Computed values

Ca6SnSiNF (#216) by DFT-LDA (remark: doubtful: the cell and its end members may not have kept one structure) → E_mix (ref. Ca6Sn2NF and Ca6Si2NF, both Fm-3m) 5.098 meV/atom